Compound & Space group & Functional & Result \\
\hline
K2AlH4F & P4/mmm & r²SCAN & magnitude of e²qQ/h at the Al site 18.5 MHz; maximum aluminum nuclear quadrupole resonance (NQR) frequency 5.56 MHz; electric field gradient (EFG) V_zz at hydrogen nuclei 0.55 ×10²¹ V/m²; EFG asymmetry parameter η at the H site 0.07; magnitude of e²qQ/h at the H site 0.038 MHz; maximum hydrogen nuclear quadrupole resonance (NQR) frequency 0.029 MHz \\
monoclinic CoMnNaSe3 & No. 11 & r²SCAN & magnitude of e²qQ/h at the Co site 38.5 MHz; maximum cobalt nuclear quadrupole resonance (NQR) frequency 7.90 MHz; electric field gradient (EFG) V_zz at manganese nuclei 1.41 ×10²¹ V/m²; EFG asymmetry parameter η at the Mn site 0.49; magnitude of e²qQ/h at the Mn site 11.3 MHz; maximum manganese nuclear quadrupole resonance (NQR) frequency 3.24 MHz \\
orthorhombic C12H8N2O4Zn & No. 43 & r2SCAN+rVV10 & magnitude of e²qQ/h at the Zn site 13.5 MHz; maximum zinc nuclear quadrupole resonance (NQR) frequency 3.68 MHz \\
tetragonal Ag2Ge4HfZr & No. 99 & r²SCAN & magnitude of e²qQ/h at the Zr site 8.71 MHz; maximum zirconium nuclear quadrupole resonance (NQR) frequency 2.61 MHz; electric field gradient (EFG) V_zz at silver nuclei 1.23 ×10²¹ V/m²; EFG asymmetry parameter η at the Ag site 0.02 \\